Formula; Symmetry; Case; observed; Theory; Calculated E_g (direct) [eV]
ordered Ga0.2Al0.8P0.8As0.2; Imm2; (1 0 0) face, 3.9 Å thin film; -; HSE; 2.951
Cs2CdGeTe4; I-42m; (1 0 0) face, 9.0 Å thin film; -; HSE; 2.144
Ag2GeS2Te; Imm2; (1 0 0) face, 6.2 Å thin film; -; HSE; 1.717
MgTiO3; P-1; (100) surface, 10.0 Å film; bulk MgTiO3 (R-3): band gap 3.7 eV (298 K); HSE; 5.216
ordered Cd0.2Hg0.8S0.4Se0.6; Imm2; (1 0 0) face, 8.5 Å thin film; -; r²SCAN+D3(BJ); 0.962
ordered Cd0.5Hg0.5S0.5Se0.5; P3m1; (11-20) face, 4.2 Å thin film; -; HSEsol; 2.603
Rb2PdSSe; Imm2; (1 0 0) face, 3.7 Å thin film; -; r²SCAN+rVV10; 0.646
PbPo; Fm-3m; -; -; HSE; 0.680